{"compound": "amorphous Ga-Zn oxide (Ga:Zn = 5:1)", "system": "Ga atom (bonded to 4 O; 3.74 Å from the defect) at an O vacancy holding two H (charge 0; as two H on metals; the missing O was bonded to 3 Ga; nearest metals Ga at 1.9 Å, Ga at 2.1 Å, Ga at 2.6 Å, Ga at 3.0 Å and Ga at 3.4 Å)", "method": "DFT-r2SCAN", "remark": "not checked against measurements; a learned potential made the glass; with the core hole its sign may differ", "ΔE_B(Ga 1s, initial state) with respect to the pristine-film Ga average [eV]": 0.40, "initial-state contribution to the Ga 1s binding energy shift, referenced to the same atom with no defect present [eV]": 0.07}
{"compound": "amorphous In-Ga oxide (In:Ga = 1:2)", "system": "Ga atom (bonded to 5 O; 3.25 Å from the defect) at an O vacancy holding two H (charge 0; as two H on metals; the missing O was bonded to 3 Ga; nearest metals Ga at 1.9 Å, Ga at 2.3 Å, Ga at 2.7 Å, Ga at 3.0 Å and Ga at 3.3 Å)", "method": "DFT-r2SCAN", "remark": "not checked against measurements; a learned potential made the glass; includes a lasting rearrangement of the glass; with the core hole its sign may differ", "ΔE_B(Ga 1s, initial state) with respect to the pristine-film Ga average [eV]": -0.08, "initial-state contribution to the Ga 1s binding energy shift, referenced to the same atom with no defect present [eV]": -0.18}
{"compound": "Ga2O3 in the amorphous phase", "system": "Ga atom (bonded to 4 O; 2.42 Å from the defect) at interstitial H (charge -1; as a hydroxyl; nearest metals Ga at 2.4 Å, Ga at 2.4 Å, Ga at 2.5 Å, Ga at 3.0 Å and Ga at 3.2 Å)", "method": "DFT-r2SCAN", "remark": "not checked against measurements; a learned potential made the glass; metals trap two of the electrons; without the cell's charged background, about 0.2 eV higher per unit of positive charge; with the core hole its sign may differ", "ΔE_B(Ga 1s, initial state) with respect to the pristine-film Ga average [eV]": -0.32, "initial-state contribution to the Ga 1s binding energy shift, referenced to the same atom with no defect present [eV]": -0.20}
{"compound": "amorphous oxide of In and Ga in the atomic ratio 1:5", "system": "Ga atom (bonded to 4 O; 3.74 Å from the defect) at an O vacancy holding two H (charge +2; as one H on metal and a hydroxyl; the missing O was bonded to 3 Ga; nearest metals Ga at 1.9 Å, Ga at 1.9 Å, Ga at 3.1 Å, Ga at 3.8 Å and Ga at 3.9 Å)", "method": "DFT-r2SCAN", "remark": "not checked against measurements; a learned potential made the glass; without the cell's charged background, about 0.2 eV higher per unit of positive charge; with the core hole its sign may differ", "ΔE_B(Ga 1s, initial state) with respect to the pristine-film Ga average [eV]": 0.24, "initial-state contribution to the Ga 1s binding energy shift, referenced to the same atom with no defect present [eV]": 0.28}